* atomic H adsorbed on bare Si0.5Ge0.5(100), with buckled dimers (p(2×2)), coverage 0.82 per nm²: ωB97M-V//r2SCAN+rVV10 (remark: the same calculation in r2SCAN+rVV10 missed its lab check; one random arrangement of the alloy) adsorption energy (negative if bound) -3.16 eV, adsorption energy referenced to half a gas-phase H₂ molecule -0.80 eV
* CoCp(CO)2 adsorbed on bare Si(100), with buckled dimers (p(2×2)), coverage 0.85 per nm², intact: r2SCAN+rVV10 (remark: this method missed its lab check; partly dissociated, with a bond stretched by over 18%) adsorption energy (negative if bound) -2.10 eV
* pyrrole adsorbed on amorphous SiO2 with 4.1 OH per nm², coverage 0.69 per nm², intact: r2SCAN+rVV10 (remark: this method missed its lab check; one small patch, and a learned potential made the glass; the surface is metastable, as it has a lower form) adsorption energy (negative if bound) -0.77 eV
* adsorbed Mo(CH₂CHCHCH₂)₃ on Mo(110): optB88-vdW//rev-vdW-DF2 (remark: the same calculation in rev-vdW-DF2 missed its lab check; some starts fell apart, so it may be short-lived) adsorption energy E_ads (negative = bound) -5.70 eV, ΔEf (vs. Mo(s), CH₄(g), H₂(g)) 8.08 eV
* Sn(iPr)(NMe2)3 adsorbed on hydroxylated α-Al2O3(0001), with 15.3 bridging OH per nm², coverage 0.73 per nm², intact: HSE06-D3//r2SCAN+rVV10 (remark: not checked against measurements) adsorption energy (negative if bound) -1.24 eV
* C₂H₂ adsorbed on the Al-terminated Al₃Ta(110) surface: rev-vdW-DF2 (remark: this method missed its lab check) adsorption energy E_ads (negative = bound) -1.78 eV, E_f (vs. CH₄(g), H₂(g)) 2.73 eV
* HBr bound to hydroxylated monoclinic HfO₂(1̄11), areal OH densities: terminal 2.3/nm², bridging 2.3/nm², coverage 0.76 per nm², intact: rev-vdW-DF2//r2SCAN+rVV10 (remark: not checked against measurements; at best metastable, as a reacted form is lower in r2SCAN+rVV10) adsorption energy (negative if bound) -0.52 eV
* NiO adsorbed on Ni(111): r2SCAN+rVV10//rev-vdW-DF2 (remark: the same calculation in rev-vdW-DF2 missed its lab check) adsorption energy E_ads (negative = bound) -4.59 eV, ΔEf (vs. Ni(s), H₂O(g), H₂(g)) 1.15 eV
* Si2H6 adsorbed on bare Ge(100), with buckled dimers (p(2×2)), coverage 0.78 per nm², intact: RPBE-D3//r2SCAN+rVV10 (remark: the same calculation in r2SCAN+rVV10 missed its lab check; at best metastable, as a reacted form is lower in r2SCAN+rVV10) adsorption energy (negative if bound) -0.35 eV
* O2 adsorbed on bare C54-TiSi2(001), coverage 0.64 per nm², intact: r2SCAN+rVV10 (remark: not checked against measurements; the thin slab distorts; the surface is metastable, as it has a lower form; at best metastable, as a reacted form is lower in r2SCAN+rVV10) adsorption energy (negative if bound) -3.55 eV
* AlCl3 adsorbed on Al/Sc-terminated Al3Sc(111): optB88-vdW//rev-vdW-DF2 (remark: the same calculation in rev-vdW-DF2 missed its lab check) adsorption energy E_ads (negative = bound) -1.84 eV, ΔEf (vs. Al(s), HCl(g), H₂(g)) -5.12 eV
* Al(CH3CH(CH2)CH3)2(acac) adsorbed on Al-terminated θ-CuAl2(001), acac: acetylacetonate: optB88-vdW//rev-vdW-DF2 (remark: the same calculation in rev-vdW-DF2 missed its lab check) adsorption energy E_ads (negative = bound) -2.30 eV, formation energy relative to Al(s), CH₄(g), H₂O(g) and H₂(g) 5.83 eV